First-principles data

formula; symmetry; functional; result
AgAuF4; Fddd; HSE06; "theoretical minimum direct band gap 3.10 eV; theoretical band gap with SOC 3.14 eV; theoretical smallest same-k valence-to-conduction gap with SOC 3.14 eV"
FeGa2Rh4Zn; #123; r2SCAN; "Fe-3d N(EF) per eV per Fe atom 0.20; Rh-4d N(EF) per eV per Rh atom 0.16; Zn-3d N(EF) per eV per Zn atom 0.009; Ga-4s N(EF) per eV per Ga atom 0.021; Ga-4p N(EF) per eV per Ga atom 0.090"
Al3B4O12Pb; #155; r2SCAN; "first-neighbor distance r(B–O) 1.37 Å; first-neighbor distance r(Al–O) 1.86 Å; first-neighbor distance r(Pb–O) 2.38 Å"
Au2Dy2Sn; #136; r2SCAN; "real part of the dielectric function at 633 nm 0.92; ε2 at 633 nm 23"
Li2PbNpO6; R3; r2SCAN; "effective mass of electrons in the (001) plane 1.8 m_0; effective electron mass in the c direction 0.92 m_0"
FeNi3; #166; r2SCAN; "distance between nearest iron atoms 2.48 Å; distance between nearest nickel atoms 2.48 Å"
CdO6PdSr3; #167; r2SCAN; conduction-band effective mass 4.70 m_0
BaCuO7V2; #62; r2SCAN; formation energy -2.48 eV atom⁻¹
C10H6N2S3; #4; r²SCAN+rVV10; "carbon 2p occupation number per atom 2.7; carbon 2p band centre (filled states only, valence band top at zero) -5.60 eV; hydrogen 1s occupation number per atom 0.7; hydrogen 1s band centre (filled states only, valence band top at zero) -6.86 eV; nitrogen 2p occupation number per atom 3.3; nitrogen 2p band centre (filled states only, valence band top at zero) -5.20 eV"
AcLaSb4Th2; #10; r²SCAN+rVV10; "unscreened Drude plasma frequency ħω_p 3.84 eV; lowest principal unscreened plasma frequency 3.78 eV; lowest volume plasmon energy Ep 1.09 eV; energy width of the transparent range above the plasmon 0.16 eV; solar absorptance αs (opaque) 61 %; luminous transmittance T_lum for a 10 nm thin film 40 %"
F2H5InN2; #14; r²SCAN+rVV10; "mean Bader charge on indium atoms 1.95 e; mean Bader charge on nitrogen atoms -1.29 e; mean Bader charge on hydrogen atoms 0.45 e; mean Bader charge on fluorine atoms -0.80 e"
InMnPt2; #139; r2SCAN; "magnitude of the Pt spin magnetic moment with spin-orbit coupling 0.16 μB; magnitude of the Mn spin magnetic moment with spin-orbit coupling 4.11 μB; total spin magnetic moment with spin-orbit coupling 4.41 μB per formula unit"
MnMoP; #62; r2SCAN; "unsigned quadrupole coupling constant (QCC) of Mn 18.4 MHz; highest ν_NQR(Mn) 5.27 MHz; Vzz at the P nucleus -0.79 ×10²¹ V/m²; (Vxx − Vyy)/Vzz at the P site 0.63"
Cu2HfY; #123; r2SCAN; "unscreened Drude plasma frequency ħω_p 4.14 eV; lowest principal unscreened plasma frequency 2.92 eV; lowest volume plasmon energy Ep 13.25 eV; solar absorptance αs (opaque) 46 %; luminous transmittance T_lum for a 10 nm thin film 35 %; spectral extent of optical hyperbolicity 0.00 eV"
La2Pt2In; P4/mbm; r2SCAN; "absorption cross section per unit volume of a small sphere in water from 400 to 700 nm 17 μm²/μm³; absorption cross section per unit volume of a small sphere in water from 700 to 1350 nm 7.5 μm²/μm³"
MgTiWO6; P-31c; r2SCAN; conduction-band effective mass 5.90 m_0
ClHg2P3; #15; r2SCAN; "Vzz at the Cl nucleus -3.20 ×10²¹ V/m²; (Vxx − Vyy)/Vzz at the Cl site 0.25; unsigned quadrupole coupling constant (QCC) of Cl 6.33 MHz; highest ν_NQR(Cl) 3.20 MHz"
C12H8B2Br2O2; P21/c; r²SCAN+rVV10; "elastic shear modulus 5.8 GPa; E 15.4 GPa; Poisson ratio (ν) 0.32; theoretical density 2.13 g cm⁻³; incompressibility K 13.6 GPa; universal elastic anisotropy (AU) 3.1"
GeLuNi; #62; r2SCAN; "Vzz at the Lu nucleus -3.04 ×10²¹ V/m²; (Vxx − Vyy)/Vzz at the Lu site 0.83; unsigned quadrupole coupling constant (QCC) of Lu 256 MHz; highest ν_NQR(Lu) 50.9 MHz; Vzz at the Ni nucleus 2.87 ×10²¹ V/m²; (Vxx − Vyy)/Vzz at the Ni site 0.75"
Tl2SrSe2; R-3m; r²SCAN+rVV10; conduction-band effective mass 0.47 m_0
CrO6SeSr; #5; r2SCAN; "energy above hull (E_hull) 125 meV per atom; cohesive energy 4.60 eV atom⁻¹; theoretical density 4.58 g cm⁻³"
ZnIn9Bi2; P4/mmm; r2SCAN; "reflectance (λ = 450 nm) 84 %; reflectance (λ = 550 nm) 84 %; reflectance (λ = 633 nm) 85 %; reflectance (λ = 650 nm) 85 %"
S4Ti3; #176; r2SCAN; "spectral extent of optical hyperbolicity 0.00 eV; absorptive part ε2 of the interband dielectric function averaged from 800 to 2500 nm 26"
Ba2PtSn2; C2/m; r2SCAN; "unscreened Drude plasma frequency ħω_p 2.70 eV; lowest principal unscreened plasma frequency 1.46 eV; lowest volume plasmon energy Ep 10.63 eV; solar absorptance αs (opaque) 54 %; luminous transmittance T_lum for a 10 nm thin film 36 %; spectral extent of optical hyperbolicity 0.00 eV"